Formula  Space group  Case  Functional  Remark  CBM effective mass [m_e]  measured
AgMgBO3  C2/c  on the lattice of NaMgBO3  GGA-PBEsol  -  0.35  -
InGa2N3  Cmc21  -  LDA  -  0.11  -
GaScO$_3$  Cm, no. 8  -  GGA-PBEsol  -  0.41  -
In2Ga4ScAlSe12  P1  -  GGA-PBEsol  -  0.18  -
CuAlCl2Br2  Cm  -2% uniaxial strain along [010]  LDA  doubtful  0.35  -
Ga$_6$AlSb$_7$  Imm2, no. 44  external pressure of 3 GPa  LAK  -  0.04  -
LiNbO3-type MgSiO$_3$  -  -  r²SCAN  -  0.44  -
Hf$_2$ZrTiO$_8$  P2, no. 3  -  SCAN  -  0.98  -
ZrO$_2$  P4$_2$/nmc, no. 137  -  GGA-PBE  -  0.79  -
In$_2$GaAl$_3$N$_6$  Cm, no. 8  (001) in-plane biaxial strain of -2.25%  GGA-PBEsol  -  0.21  -
Ga$_4$PAs$_3$  Pc, no. 7  (010) in-plane biaxial strain of +3%  GGA-PBEsol  doubtful: the gap is so narrow that the bands may be inverted  0.03  GaP0.25As0.75 (alloy, F-43m): electron mass 0.15 m_e (5.7e+18 carriers per cm³, 300 K, n-type, reflectivity and Faraday rotation)
RbN$_3$  P4/mmm, no. 123  -  r²SCAN  -  0.63  -